DFT results

Ge6SiO8 (F-43m) was studied in GGA-PBEsol, where its lowest optical phonon at the zone centre (negative if imaginary) equals -123.5 cm⁻¹, its mean electronic relative permittivity equals 4.688, its onset of strong absorption (10 per μm) equals 3.213 eV, its reflectance at 589 nm equals 17.57 %, its refractive index at 589 nm equals 2.443 and its extinction coefficient at 589 nm equals 0.000.
pyrite-type GeN2 (Pa-3) was studied in optB88-vdW, where its volume equals 9 Å³ per atom.